DFT results

| crystal | case | functional | remark | 0 K thermochemical threshold energy [eV] |
|---|---|---|---|---|
| the gas-phase dissociative electron attachment e⁻ + Ni(CO)(PH3) → Ni(CO)⁻ + PH3 | - | PBE0-D3(BJ)//ωB97X-D3(BJ) | not checked against measurements | 0.94 |
| gas-phase dissociative electron attachment e⁻ + ZnMe(OMe) → ZnMe⁻ + OCH3 | - | PBE0-D3(BJ)//ωB97X-D3(BJ) | not checked against measurements | 2.75 |
| loss of Br⁻ from FeBr(CO)3 on gas-phase electron attachment to leave neutral Fe(CO)3 | - | ωB97M-V//ωB97X-D3(BJ) | not checked against measurements; a ground state's spin is unsure | -0.16 |
| the gas-phase dissociative electron attachment e⁻ + GeCl2(C2H4) → GeCl(C2H4)⁻ + Cl | - | PBE0-D3(BJ)//ωB97X-D3(BJ) | not checked against measurements | 1.68 |
| dissociative ionization of gaseous SiFClI into SiFI + Cl⁺ + 2 e⁻ by electron impact | - | r2SCAN-D4//ωB97X-D3(BJ) | not checked against measurements | 16.17 |
| the gas-phase ion-pair formation e⁻ + MoCl4(NEt2) → MoCl4⁻ + NEt2⁺ (rearranged) + e⁻ | - | PBE0-D3(BJ)//ωB97X-D3(BJ) | not checked against measurements | 4.27 |
| gas-phase ion-pair formation e⁻ + Si(OMe)2(OiPr) → Si(OMe)2⁺ + OiPr⁻ + e⁻ | - | ωB97M-V//ωB97X-D3(BJ) | not checked against measurements | 9.57 |
| gas-phase dissociative ionization e⁻ + Al(nPr)Cl2 → AlCl2⁺ + nPr + 2 e⁻ | - | r2SCAN-D4//ωB97X-D3(BJ) | not checked against measurements | 11.03 |
| gas-phase ion-pair formation e⁻ + MoPhCl5 → MoPhCl4⁺ (rearranged) + Cl⁻ + e⁻ | - | PBE0-D3(BJ)//ωB97X-D3(BJ) | not checked against measurements | 5.28 |
| the gas-phase dissociative electron attachment e⁻ + TiCpH3 → TiH3 + Cp⁻ | - | ωB97M-V//ωB97X-D3(BJ) | not checked against measurements; unsure, as CCSD(T) disagrees | 2.02 |
| the gas-phase dissociative electron attachment e⁻ + GeH(OMe)3 → GeH(OMe)2 + OCH3⁻ | - | B2GP-PLYP-D3(BJ)//ωB97X-D3(BJ) | not checked against measurements | 2.43 |
| dissociative attachment process e + NbOBr → Br + NbO⁻ in the gas phase | - | ωB97M-V//ωB97X-D3(BJ) | not checked against measurements | 2.72 |
| gas-phase ion-pair formation e⁻ + GaMe2(OEt) → GaMe(OEt)⁺ + CH3⁻ + e⁻ | - | ωB97M-V//ωB97X-D3(BJ) | not checked against measurements | 9.55 |
| electron-impact fragmentation of Rh(SiH3)(CO) gas into the anion Rh(SiH3)⁻ and the cation CO⁺ | - | r2SCAN-D4//ωB97X-D3(BJ) | not checked against measurements | 14.90 |
| gas-phase dissociative electron attachment e⁻ + MoCl2(NCMe)2 → MoCl2(NCMe)⁻ + MeCN | NCMe: acetonitrile | r2SCAN-D4//ωB97X-D3(BJ) | not checked against measurements; a ground state's spin is unsure | -1.07 |
| gas-phase dissociative electron attachment e⁻ + BMe(OMe)2 → BMe(OMe)⁻ + OCH3 | - | PBE0-D3(BJ)//ωB97X-D3(BJ) | not checked against measurements | 5.46 |
| gas-phase ion-pair formation e⁻ + SiMeBr → SiMe⁺ + Br⁻ + e⁻ | - | CCSD(T)//ωB97X-D3(BJ) | not checked against measurements | 7.56 |
| dissociative ionization of gaseous CrOCl4 into CrOCl3 + Cl⁺ + 2 e⁻ by electron impact | - | PBE0-D3(BJ)//ωB97X-D3(BJ) | not checked against measurements | 13.67 |
| gas-phase dissociative ionization e⁻ + AlMe(nPr) → Al(nPr)⁺ + CH3 + 2 e⁻ | - | r2SCAN-D4//ωB97X-D3(BJ) | not checked against measurements | 9.14 |
| gas-phase electron-impact dissociative ionization e + SnH3(NCO) → SnH2(NCO)⁺ + H + 2e | - | PBE0-D3(BJ)//ωB97X-D3(BJ) | not checked against measurements | 10.81 |
| polar dissociation of an isolated CHFCl molecule to CFCl⁺ and H⁻ by electron impact | - | PBE0-D3(BJ)//ωB97X-D3(BJ) | not checked against measurements | 12.70 |
| gas-phase dissociative electron attachment e⁻ + nacnac → CH3NC(CH3)CHC(CH3)NCH2⁻ + H | parent molecule: the neutral radical of the N,N'-dimethyl-2,4-pentanediiminato ligand | B2GP-PLYP-D3(BJ)//ωB97X-D3(BJ) | not checked against measurements; spin-contaminated | 1.44 |
| the gas-phase dissociative ionization e⁻ + NFCl → NF⁺ + Cl + 2 e⁻ | - | r2SCAN-D4//ωB97X-D3(BJ) | not checked against measurements | 14.58 |
| gas-phase dissociative ionization e⁻ + ZrCp → Zr⁺ + Cp + 2 e⁻ | - | CCSD(T)//ωB97X-D3(BJ) | not checked against measurements; a ground state's spin is unsure; an atom's spin-orbit lowering may be too small | 10.66 |